KIr₂BeB(001) (space group I4mm, tetragonal) (a different cut) was studied in r²SCAN, where its surface energy equals 0.68 J/m².
The (001) surface of RbZrRh5As2 (space group P4/mmm) (another cut) was studied in GGA-PBE, where its surface energy equals 0.49 J/m².
Within r²SCAN, MgAu₂(211) (space group I4/mmm, tetragonal) is found to have a surface energy of 0.99 J/m².
titanium monosulfide(101̄1) (space group P6₃/mmc, hexagonal) was studied in GGA-PBE, where its surface energy equals 1.25 J/m².
Within GGA-PBE, La₂ThN₃(011̄2) (space group P3̄m1, trigonal) is found to have a surface energy of 0.73 J/m².
Within r²SCAN+rVV10, the (110) surface of KNa2BN2 (space group I4/mmm) is found to have a surface energy of 0.81 J/m².
Within r²SCAN, La₂RuPt(110) (space group Pm3̄m, cubic) is found to have a surface energy of 0.82 J/m².
Within r²SCAN+rVV10, AlB2-type ThNi₂(0001) (spin-restricted) is found to have a surface energy of 1.89 J/m².
The (10-11) surface of La2Rh3Bi (space group R-3m) was studied in r²SCAN+rVV10, where its surface energy equals 0.91 J/m².
AcGaGe(202̄3) (space group P6/mmm, hexagonal) was studied in r²SCAN, where its surface energy equals 0.88 J/m².
LiSrPt(0001) (space group P6₃/mmc, hexagonal) was studied in GGA-PBE, where its surface energy equals 0.60 J/m².
Within GGA-PBE, Pt₂In₃(101̄0) (space group P3̄m1, trigonal) is found to have a surface energy of 0.84 J/m².
niobium oxide dichloride(100) (space group C2/m, monoclinic) was studied in r²SCAN+rVV10, where its surface energy equals 0.12 J/m².
osmium(101̄0) (space group P6₃/mmc, hexagonal) was studied in GGA-PBE, where its surface energy equals 3.44 J/m².
Within GGA-PBE, the (11-20) surface of LaTc3B2 (space group P6/mmm) is found to have a surface energy of 1.75 J/m².
The (311) surface of LuZrOs2 (space group Fm-3m) (another cut) was studied in r²SCAN, where its surface energy equals 2.37 J/m².
RhPdAs(101) (space group Pnma, orthorhombic) was studied in r²SCAN+rVV10, where its surface energy equals 1.62 J/m².
The (111) surface of LuGa (space group Cmcm) was studied in GGA-PBE, where its surface energy equals 1.11 J/m².
SrAuN(111̄) (space group C2/m, monoclinic) was studied in r²SCAN+rVV10, where its surface energy equals 0.55 J/m².
Within r²SCAN+rVV10, Y₂H₃Se(001) (space group P4/nmm, tetragonal) is found to have a surface energy of 0.37 J/m².
BaHf₂Pd₂(001) (space group I4/mmm, tetragonal) was studied in r²SCAN, where its surface energy equals 0.37 J/m².
Within r²SCAN, the (100) surface of L12 La3In (space group Pm-3m) is found to have a surface energy of 0.80 J/m².
Within r²SCAN+rVV10, rock-salt nickel hydride(311) (spin-restricted) is found to have a surface energy of 1.88 J/m².
Within r²SCAN, SmPtP(0001) (space group P6̄m2, hexagonal) is found to have a surface energy of 1.64 J/m².
The (100) surface of Cs2PdBr4 (space group P4/mmm) was studied in r²SCAN+rVV10, where its surface energy equals 0.20 J/m².
Within r²SCAN, CsNiGe(101) (space group Pnma, orthorhombic) (spin-restricted) is found to have a surface energy of 0.26 J/m².
Within r²SCAN, NaTaN₂(0001) (space group R3̄m, rhombohedral) is found to have a surface energy of 1.17 J/m².
CsRu₂P₂(001) (space group I4/mmm, tetragonal) (a different cut) was studied in r²SCAN+rVV10, where its surface energy equals 0.75 J/m².
Within r²SCAN, Heusler Rh₂ZrSn(211) is found to have a surface energy of 1.51 J/m².
Within r²SCAN, ZrGa(112) (space group I4₁/amd, tetragonal) is found to have a surface energy of 1.69 J/m².
Within r²SCAN+rVV10, BaSn₂N₂(0001) (space group P3̄m1, trigonal) is found to have a surface energy of 0.20 J/m².
Within r²SCAN+rVV10, the (100) surface of CsRb2BN2 (space group I4/mmm) is found to have a surface energy of 0.39 J/m².